r2SCAN+D3(BJ) predicts that NbSn3S8 in P-3m1 (at 2 GPa) has an average DOS within approximately ±0.4 eV of the Fermi level of 0.287 states/eV per atom. PBEsol+D3(BJ) predicts that Ag₄Br₂I₃Cl₃ in Cm has an average DOS within approximately ±0.4 eV of the Fermi level of 0.640 states/eV per atom. r2SCAN+D3(BJ) gives HfZr3Au4Al4 in Imm2 an average DOS within approximately ±0.4 eV of the Fermi level of 0.331 states/eV per atom. LDA+U predicts that NbCs₂F₄ in I4/mmm has an average DOS within approximately ±0.4 eV of the Fermi level of 0.772 states/eV per atom. GGA-PBEsol predicts that Ga₂NiFe₅ in I4/mmm has an average DOS within approximately ±0.4 eV of the Fermi level of 0.760 states/eV per atom, a spin polarization near the Fermi level of -29.37 %, a GH of 60.19 GPa, an E_VRH of 163.0 GPa, a highest zone-center phonon frequency of the computed cell of 309.6 cm-1 and a maximum site-projected spin moment of 2.380 Bohr magnetons. GGA-PBEsol predicts that In₁₀PN in P2/m (remark: doubtful: the cells may differ in a second way, such as a distortion that only some of them made, so their differences needn't come from the stated change) has an average DOS within approximately ±0.4 eV of the Fermi level of 0.355 states/eV per atom. HSE predicts that Ni₄Ca₂SrBaSi₄ in I4mm has an average DOS within approximately ±0.4 eV of the Fermi level of 0.503 states/eV per atom, a highest zone-center phonon frequency of the computed cell of 352.5 cm-1 and an alloy formation enthalpy from the P4mm parent compounds BaCaNi₂Si₂ and SrCaNi₂Si₂ of -2.810 meV atom⁻¹. HSE gives InLa₂CaS in P4/mmm an average DOS within approximately ±0.4 eV of the Fermi level of 0.440 states/eV per atom and a highest zone-center phonon frequency of the computed cell of 389.8 cm-1.